Calculated properties

| Crystal | Symmetry | Case | Functional | Remark | Specific surface energy [J/m2] | experimental value |
|---|---|---|---|---|---|---|
| (100)-oriented tetragonal TiZrSr2O6 surface | I4/m | t_film = 8.4 Å | r2SCAN | - | 1.23 | - |
| (110)-oriented ZnTe surface | - | t_film = 6.4 Å | LDA+U | doubtful: it includes the strain energy of another functional's geometry | 0.47 | surface energy 0.56 J/m² ((110) face, fracture energy, fracture experiments) |
| (100)-oriented orthorhombic SnNiCuAg surface | Pmn2_1 | t_film = 8.9 Å | MACE-MPA-0 (machine-learned potential) | - | 0.81 | - |
| (010)-oriented orthorhombic Mo4WC5 surface | Amm2 | t_film = 21.7 Å | MACE-MPA-0 (machine-learned potential) | - | 3.34 | - |
| (11-20)-oriented CuPt-ordered GaInSb2 surface | R3m | t_film = 6.6 Å | PET-OMat-S (machine-learned potential) | - | 0.38 | - |
| RhPb2 | I4/mcm | (101) surface, 6.6 Å film | PBEsol | - | 0.73 | - |
| (11-20)-oriented rhombohedral MgCaGe2Si2 surface | R3m | t_film = 7.7 Å | PBEsol | - | 0.92 | - |
| (010)-oriented monoclinic Pt2HfSe5Te surface | Cm | t_film = 7.5 Å | PBEsol | - | 0.87 | - |
| (11-20)-oriented trigonal InAlYN3 surface | P3m1 | t_film = 9.7 Å | PBE | doubtful: it includes the strain energy of another functional's geometry | 1.63 | - |
| Co3Al4 | Cm | (010) surface, 5.4 Å film | PET-OMat-S (machine-learned potential) | - | 1.99 | - |
| (010)-oriented rhombohedral Zn3Mg2Te5 surface | R3m | t_film = 6.6 Å | PBE+U | doubtful: it includes the strain energy of another functional's geometry | 0.27 | - |
| (110)-oriented L10 VIr surface | P4/mmm | t_film = 7.7 Å | MACE-MPA-0 (machine-learned potential) | - | 2.88 | - |